Simulation summary

orthorhombic BaPd₂Zn₂ (#70)
functional: DFT-r2SCAN
shear modulus: 10 GPa
Young's modulus: 28 GPa

orthorhombic ordered Mg₀.₈Hg₀.₂S (#36)
functional: DFT-HSE06
net magnetic moment: 0.00 μB/atom